Task: estimate the DFT (r2SCAN) result for tetragonal Sc$_5$CuAg$_4$ (P4/mmm).
Answer: real part ε$_1$ of the complex permittivity for 633 nm light -2.3 and imaginary part of the dielectric function at 633 nm 6.5

Task: estimate the DFT (r2SCAN) result for Sc4CoRh2 (R-3m).
Answer: average Bader charge of Sc 1.45 e, average Bader charge of Co -1.08 e and average Bader charge of Rh -2.36 e